r2SCAN+rVV10 on rev-vdW-DF2 geometries run on bare Cu(111), ordered monolayer of the phosphonic acid C12H24F3O3P (R-PO(OH)2 → RPO3H* + ½ H2, R = 12,12,12-trifluorododecyl), 3.04 molecules per nm², 1 per cell (remark: not checked against measurements) finished: energy of reaction per attached molecule starting from the unfunctionalised substrate and the gas (negative if downhill) = -2.55 eV, Φ_bare = 4.97 eV
optB88-vdW on rev-vdW-DF2 geometries run on bare Mo(110), ordered monolayer of the thiol C18H38S (R-SH → RS* + ½ H2, R = octadecyl), 4.09 molecules per nm², 2 per cell (remark: not checked against measurements) finished: energy of reaction per attached molecule starting from the unfunctionalised substrate and the gas (negative if downhill) = -4.47 eV
optB88-vdW on rev-vdW-DF2 geometries run on bare W(110) substrate, ordered monolayer of the amine C10H6F17N (R-NH2 → RNH2*, R = 1H,1H,2H,2H-perfluorodecyl), surface density 2.83 molecules per nm², 1 in each cell (remark: not checked against measurements) finished: energy of reaction per attached molecule starting from the unfunctionalised substrate and the gas (negative if downhill) = -2.47 eV
optB88-vdW on rev-vdW-DF2 geometries run on bare Ru(0001) substrate, ordered monolayer of the carboxylic acid C13H23F3O2 (R-COOH → RCOO* + ½ H2, R = 12,12,12-trifluorododecyl), surface density 3.17 molecules per nm², 1 in each cell (remark: not checked against measurements) finished: energy of reaction per attached molecule starting from the unfunctionalised substrate and the gas (negative if downhill) = -2.72 eV
r2SCAN+rVV10 on rev-vdW-DF2 geometries run on bare m-HfO2(-111) surface, ordered monolayer of the carboxylic acid C5H10O2 (R-COOH → RCOO* + H*, R = butyl, H* on a surface anion), surface density 4.58 molecules per nm², 2 in each cell (remark: not checked against measurements) finished: energy of reaction per attached molecule starting from the unfunctionalised substrate and the gas (negative if downhill) = -2.51 eV
BEEF-vdW on rev-vdW-DF2 geometries run on bare Co(0001), ordered monolayer of the thiol C12H23F3S (R-SH → RS* + ½ H2, R = 12,12,12-trifluorododecyl), 4.76 molecules per nm², 1 per cell (remark: not checked against measurements) finished: energy of reaction per attached molecule starting from the unfunctionalised substrate and the gas (negative if downhill) = -1.99 eV, Φ_bare = 5.13 eV